First-principles data

* gaseous HfS, name: hafnium monosulfide: ωB97M-V//ωB97X-D3(BJ) (remark: not checked against measurements) vertical IP 7.76 eV, adiabatic ionisation energy 7.73 eV
* gaseous Hf(OiPr)4, name: tetraisopropoxohafnium: ωB97M-V//ωB97X-D3(BJ) (remark: not checked against measurements) vertical IP 9.37 eV, adiabatic ionisation energy 8.69 eV
* gaseous BCl(OiPr), name: chloro(isopropoxo)boron: CCSD(T)//ωB97X-D3(BJ) (remark: not checked against measurements) vertical IP 8.09 eV, adiabatic ionisation energy 6.29 eV, VEA 0.46 eV, adiabatic electron affinity (optimised anion fragmented but still loosely held together) 1.25 eV, negative-ion vertical detachment energy (ion made up of loosely held fragments) 4.34 eV
* gaseous SnCl3I, name: trichloroiodotin: B2GP-PLYP-D3(BJ)//ωB97X-D3(BJ) (remark: not checked against measurements) vertical IP 10.39 eV, adiabatic ionisation energy 9.87 eV, adiabatic electron affinity Eea 2.62 eV
* gaseous SnH2(PMe3), name: dihydrido(trimethylphosphine)tin: CCSD(T)//ωB97X-D3(BJ) (remark: not checked against measurements) vertical IP 7.43 eV, adiabatic ionisation energy 6.85 eV, adiabatic electron affinity (optimised anion fragmented but still loosely held together) 0.31 eV, negative-ion vertical detachment energy (ion made up of loosely held fragments) 1.41 eV
* gaseous Ru(allyl)Cl(CO), name: (allyl)(carbonyl)chlororuthenium: r²SCAN-D4//ωB97X-D3(BJ) (remark: not checked against measurements) vertical IP 8.43 eV, adiabatic ionisation energy 8.23 eV, VEA 0.68 eV, adiabatic electron affinity Eea 1.60 eV, vertical detachment energy (VDE) of the anion 2.86 eV
* gaseous LaBr2(NH2), name: amidodibromolanthanum: PBE0-D3(BJ)//ωB97X-D3(BJ) (remark: not checked against measurements) vertical IP 9.32 eV, adiabatic ionisation energy 8.50 eV, VEA 1.00 eV, adiabatic electron affinity Eea 1.08 eV, vertical detachment energy (VDE) of the anion 1.19 eV
* gaseous Li(OAc), name: (acetato)lithium: ωB97M-V//ωB97X-D3(BJ) (remark: not checked against measurements) vertical IP 10.09 eV, adiabatic ionisation energy 9.12 eV
* gaseous IrH2, name: iridium dihydride: B2GP-PLYP-D3(BJ)//ωB97X-D3(BJ) (remark: not checked against measurements) vertical IP 8.87 eV, adiabatic ionisation energy 8.80 eV, VEA 1.01 eV
* gaseous BiMe3, name: trimethylbismuth: CCSD(T)//ωB97X-D3(BJ) (remark: not checked against measurements) vertical IP 8.39 eV
* gaseous ZnEt(SMe), name: ethyl(methanethiolato)zinc: B2GP-PLYP-D3(BJ)//ωB97X-D3(BJ) (remark: not checked against measurements) vertical IP 8.59 eV, adiabatic ionisation energy 8.40 eV, adiabatic electron affinity Eea -0.02 eV, vertical detachment energy (VDE) of the anion 0.92 eV
* gaseous FeI2, name: iron diiodide: ωB97M-V//ωB97X-D3(BJ) (remark: not checked against measurements; unsure, as CCSD(T) disagrees) vertical IP 9.60 eV